compound  space group  theory  remark  ΔE_f [eV atom⁻¹]
ordered LaTe0.5S0.5  R-3m, no. 166  optB88-vdW  -  -2.01
CoNi2Al  R-3m, no. 166  rev-vdW-DF2  doubtful: it includes the strain energy of another functional's geometry  -0.12
SrAuZnGa  R3m, no. 160  revTPSS  doubtful: it includes the strain energy of another functional's geometry  -0.41
KMg2Cd2Bi3  R-3m, no. 166  r²SCAN  -  -0.31
Zr2AuGa  Pmmm, no. 47  OFR2  -  -0.54
CaCdGe  P4/nmm, no. 129  r²SCAN  -  -0.52
ordered PbGe0.5Si0.5Se4  C2/m, no. 12  SCAN+rVV10  doubtful: it includes the strain energy of another functional's geometry  -0.14
Zn7Se6Te  R3m, no. 160  LDA  doubtful: it includes the strain energy of another functional's geometry  -0.63
ordered In0.5Ga0.5I3  C2, no. 5  SCAN  doubtful: it includes the strain energy of another functional's geometry  -0.66
Hg7Cu  Fmmm, no. 69  SCAN+rVV10  doubtful: it includes the strain energy of another functional's geometry  0.13
InAl2NAs2  P3m1  PET-OMat-S (machine-learned potential)  -  -0.33
MoZn4  Im-3m, no. 229  TM  -  0.82
SrCo3AlGa  P63/mmc, no. 194  HSE  doubtful  -0.23
SbInTe3  P21/m  GGA-PBEsol  -  -0.18
InAlGaAs2P  Cm, no. 8  LAK  doubtful: it includes the strain energy of another functional's geometry  -0.48
RhCu  Pm-3m, no. 221  rVV10  -  0.14